Computed values

Task: estimate the r2SCAN result for an O atom (bonded to 3 Ga and 1 Zn; to 2 Ga and 1 Zn without the defect; 3.86 Å from the defect) at interstitial H (charge +1; as a hydroxyl; nearest metals Ga at 2.4 Å, Ga at 2.4 Å, Zn at 2.5 Å, Zn at 2.6 Å and Zn at 2.9 Å) in non-crystalline Ga-Zn oxide of metal composition Ga:Zn = 1:1 (remark: not checked against measurements; a learned potential made the glass; without the cell's charged background, about 0.2 eV higher per unit of positive charge; with the core hole its sign may differ).
Answer: initial-state O 1s core-level binding energy shift relative to the O average in the defect-free film 1.21 eV and initial-state O 1s core-level binding energy shift relative to the same atom in the defect-free structure 0.70 eV